First-principles data

[DFT (PBEsol)] cubic ordered GeTe0.25S0.75 (Pm-3m, cubic): K0 = 67 GPa
[DFT (PBE)] trigonal F3H6P3Y2 (P321, trigonal), neutral H vacancy (VH), 42-atom host supercell (remark: doubtful): largest local magnetic moment (spin contribution) = 0.079 μ_B
[r2SCAN meta-GGA] tetragonal HfSiV(100) surface (P4/nmm, tetragonal), 9.1 Å slab: mean density of states in a window of roughly ±0.2 eV centred on EF = 0.787 states/eV per atom
[r2SCAN meta-GGA] orthorhombic CSi5 (Amm2, orthorhombic): formation energy = 0.30 eV/atom
[DFT (PBEsol)] tetragonal Co2Sn2Th(100) surface (P4/nmm, tetragonal), 6.6 Å slab: magnetic moment per atom = 0.11 μ_B/atom
[DFT (PBEsol)] trigonal C3Si2Ta (P3m1, trigonal), neutral Ta vacancy (VTa) (site 1 of 2), 48-atom cell, μi = μi(pure element): energy of formation = 3.94 eV
[DFT (PBE)] orthorhombic Ge2Pt(010) surface (Pnnm, orthorhombic), 6.3 Å slab: mean distance to the closest neighbouring atom = 2.500 Å, distance between the top and bottom atomic planes of the slab = 4.665 Å, smallest interatomic separation = 2.493 Å
[SevenNet-l3i5 (machine-learned potential)] rhombohedral As2MgSn(11-20) surface (R3m, rhombohedral), 6.5 Å slab: surface energy γ = 0.43 J/m^2